Simulation summary

Calculations on the reaction Ge-Se + NH3 → Ge-NH2 + H-Se of one molecule with one Ge-Se bond in a-GeSe (for cleavage of one representative 2.4 Å bond between the attacked Ge, bound to 2 Se and 2 Ge, and the leaving Se, bridging 2 Ge at 94°) with transition-state theory on r²SCAN+rVV10 (remark: not checked against measurements; a learned potential made the glass; other bonds change too; a higher saddle may lie on the way; no tunnelling or back reaction) yield a log10 of the prefactor in s⁻¹ (including the zero-point term, 900 °C) of 13.6. Calculations on the reaction Si-H + H2S → Si-SH + H2 of one molecule with one Si-H bond in hydrogenated amorphous silicon carbide (SiC:H) with 42% H (modelled as Si40C44H60) (at one 1.49 Å bond picked as typical, with the attacked Si bonded to 2 H and 2 C, and the leaving H to 1 Si) with transition-state theory on r²SCAN+rVV10 (remark: not checked against measurements; the glass is a bond-switching model; no tunnelling or back reaction) yield a log10 of the prefactor in s⁻¹ (including the zero-point term, 25 °C) of 14.0, a log10 of the rate constant in s⁻¹ (once the molecule is beside the bond, 400 °C) of -2.7, a log10 of the rate per bond in s⁻¹ (in equilibrium with the gas at 1 bar, 400 °C) of -13.2, a log10 of the prefactor in s⁻¹ (including the zero-point term, 400 °C) of 13.0, a log10 of the rate constant in s⁻¹ (once the molecule is beside the bond, 900 °C) of 3.7 and a log10 of the rate per bond in s⁻¹ (in equilibrium with the gas at 1 bar, 900 °C) of -5.4.